First-principles data

Compound & System & Theory & Remark & Result \\
\hline
Si(100)-(2×1) slab fully H-capped at the dimers, one H per dimer atom & etch step (*Si)SiF3 + HF(g) + H2O(g) → *SiH + H2O(g) + SiF4(g) (HF breaking the last Si-Si back bond, with H2O as the proton's relay; once the site has reacted with 2 HF), 1.18 nm² supercell & transition-state theory on HSE06-D3(BJ)//r2SCAN+rVV10 & r2SCAN+rVV10 missed its lab check on barriers & base-10 logarithm of the forward rate constant in s⁻¹ at 25 °C, with the adsorbed state as the initial state -12.6; base-10 logarithm of the forward rate constant in s⁻¹ at 250 °C, with the adsorbed state as the initial state -2.9; base-10 logarithm of the forward rate constant in s⁻¹ at 600 °C, with the adsorbed state as the initial state 2.2 \\
H-terminated Si₀.₇₅Ge₀.₂₅(001)-(2×1), pseudomorphically strained to Si (−1.0%) & reaction H* + H* → H2(g) (recombinative desorption) at the two atoms of one dimer (Si-H and Ge-H), 2.36 nm² supercell & transition-state theory on ωB97M-V//r2SCAN+rVV10 with a CCSD(T) cluster correction & r2SCAN+rVV10 missed its lab check on barriers; a higher saddle may lie on the way; one random arrangement of the alloy; other bonds change too; the surface rearranged as it relaxed & log10(k/s⁻¹) at 400 °C -5.0; log10(k/s⁻¹) at 600 °C -0.7; log10(k/s⁻¹) at 800 °C 1.9; log10(k/s⁻¹) at 1000 °C 3.8 \\
chlorinated monoclinic HfO₂(-111), with 2.3 terminal Cl and 6.9 bridging Cl per nm² & etch step *HfCl2 + *O + HF(g) + H2O(g) → *HfCl2-F + *O-H + H2O(g) (HF splitting its H-F bond over HfCl2 and O, with H2O as the proton's relay), at a site where one Hf atom starts bonded to O at 1.98, O at 2.03, O at 2.06, O at 2.17, O at 2.31, Cl at 2.42, Cl at 2.73 Å, 1.31 nm² cell & transition-state theory on HSE06-D3(BJ)//r2SCAN+rVV10 & not checked against measurements; a barrierless path may exist; a higher saddle may lie on the way; includes the strain of a crowded layer; the products lie above the transition state & base-10 logarithm of the forward rate constant in s⁻¹ at 25 °C, with the adsorbed state as the initial state -10.4; base-10 logarithm of the forward rate constant in s⁻¹ at 250 °C, with the adsorbed state as the initial state -1.5; base-10 logarithm of the forward rate constant in s⁻¹ at 600 °C, with the adsorbed state as the initial state 3.1 \\
(111)-oriented bixbyite In₂O₃ with a clean surface & ligand transfer O* + NbCl5 → O-NbCl4* + Cl*, which hands Cl to a top In atom (originally bonded to 5 O), 1.78 nm² supercell & transition-state theory on HSE06-D3(BJ)//r2SCAN+rVV10 & not checked against measurements; a higher saddle may lie on the way & base-10 logarithm of the forward rate constant in s⁻¹ at 150 °C, with the adsorbed state as the initial state 0.1; base-10 logarithm of the forward rate constant in s⁻¹ at 250 °C, with the adsorbed state as the initial state 2.4; base-10 logarithm of the forward rate constant in s⁻¹ at 350 °C, with the adsorbed state as the initial state 3.9 \\
bare Mo(110) & reaction TiCl2* → TiCl* + Cl* (further dissociation; following TiCl4 → TiCl3* + Cl* and then TiCl3* → TiCl2* + Cl*; the grafted Ti is bonded to four Mo of the surface), 1.12 nm² cell & transition-state theory on r2SCAN+rVV10 & not checked against measurements & log10 of the rate constant in s⁻¹ from the start of the path at 100 °C 6.8; log10 of the rate constant in s⁻¹ from the start of the path at 200 °C 8.0; log10 of the rate constant in s⁻¹ from the start of the path at 300 °C 8.8; log10 of the rate constant in s⁻¹ from the start of the path at 400 °C 9.4 \\
clean Si(001)-(2×1) surface with a nearby Ge atom in the nearest equivalent top site without a bond to the reaction site & reaction PH3(g) → PH2* + H* (dissociative adsorption) at the two atoms of one dimer (bare Si and bare Si), 2.36 nm² supercell & transition-state theory on HSE06-D3(BJ)//r2SCAN+rVV10 & r2SCAN+rVV10 missed its lab check on barriers; the adsorbed state is at another site & base-10 logarithm of the rate constant (s⁻¹) at 400 °C, with the adsorbed state as the initial state 6.6; base-10 logarithm of the rate constant (s⁻¹) at 600 °C, with the adsorbed state as the initial state 7.9; base-10 logarithm of the rate constant (s⁻¹) at 800 °C, with the adsorbed state as the initial state 8.8; base-10 logarithm of the rate constant (s⁻¹) at 1000 °C, with the adsorbed state as the initial state 9.4 \\
clean Si(001)-2×1, with its top layer of Ge & reaction C (adatom) + Ge (top layer) → C (top layer) + Ge (adatom) (an adatom's exchange into the top layer), 2.36 nm² cell & transition-state theory on HSE06-D3(BJ)//r2SCAN+rVV10 & not checked against measurements & log10(k/s⁻¹) at 400 °C 7.0; log10(k/s⁻¹) at 600 °C 8.3; log10(k/s⁻¹) at 800 °C 9.1; log10(k/s⁻¹) at 1000 °C 9.7 \\
hydroxylated monoclinic ZrO2(-111), with 4.5 bridging OH per nm² & reaction O-H* + Zr(NMe2)4 → O-Zr(NMe2)3* + HNMe2 (first ligand exchange), 1.33 nm² cell & transition-state theory on r2SCAN+rVV10 & this method missed its lab check on barriers; a higher saddle may lie on the way; a lower path may exist & base-10 logarithm of the rate constant (s⁻¹) at 100 °C, with the adsorbed state as the initial state 8.3; base-10 logarithm of the rate constant (s⁻¹) at 200 °C, with the adsorbed state as the initial state 9.3; base-10 logarithm of the rate constant (s⁻¹) at 300 °C, with the adsorbed state as the initial state 10.0; base-10 logarithm of the rate constant (s⁻¹) at 400 °C, with the adsorbed state as the initial state 10.4 \\
α-cristobalite SiO2(101) with 4.9 single silanols per nm² & reaction O-Hf(C5H5)(NMe2)2* + NH3 → O-Hf(NH2)(NMe2)2* + CpH (co-reactant's ligand exchange; following O-H* + HfCp(NMe2)3 → O-Hf(C5H5)(NMe2)2* + HNMe2; the grafted Hf is bonded to one O of the surface), 1.63 nm² cell & transition-state theory on rev-vdW-DF2//r2SCAN+rVV10 & r2SCAN+rVV10 missed its lab check on barriers; a barrierless path may exist; a higher saddle may lie on the way; the products lie above the transition state & base-10 logarithm of the rate constant (s⁻¹) at 300 °C, with the adsorbed state as the initial state 1.5; base-10 logarithm of the rate constant (s⁻¹) at 400 °C, with the adsorbed state as the initial state 3.2 \\
clean AlAs(110) & reaction N (adatom) + As (top layer) → N (top layer) + As (adatom) (an adatom's exchange into the top layer), 1.36 nm² cell & transition-state theory on HSE06-D3(BJ)//r2SCAN+rVV10 & not checked against measurements; a lower path may exist & log10(k/s⁻¹) at 400 °C 10.7; log10(k/s⁻¹) at 550 °C 11.1; log10(k/s⁻¹) at 700 °C 11.3 \\
clean Si(001)-2×1, strained by −3.0% in its plane, with its top layer of Sb & reaction 2 Sb (top layer) → Sb2(g) + a dimer vacancy (desorption of a group V dimer) at the two atoms of one dimer (bare Sb and bare Sb), 2.22 nm² supercell & transition-state theory on rev-vdW-DF2//r2SCAN+rVV10 & not checked against measurements; for the first to leave a perfect terrace; the products lie above the transition state & log10(k/s⁻¹) at 400 °C -3.2; log10(k/s⁻¹) at 600 °C 1.0; log10(k/s⁻¹) at 800 °C 3.6; log10(k/s⁻¹) at 1000 °C 5.4 \\
clean 2×1 Si(001) with all top-layer sites occupied by germanium & reaction Bi (second layer) + Ge (top layer) → Bi (top layer) + Ge (second layer) (direct exchange between the top two layers; the two bonded atoms swap places directly, with no adatom or vacancy to help), 2.36 nm² supercell & transition-state theory on RPBE//r2SCAN+rVV10 & not checked against measurements & log10(k/s⁻¹) at 400 °C 8.8; log10(k/s⁻¹) at 600 °C 9.8; log10(k/s⁻¹) at 800 °C 10.4; log10(k/s⁻¹) at 1000 °C 10.8 \\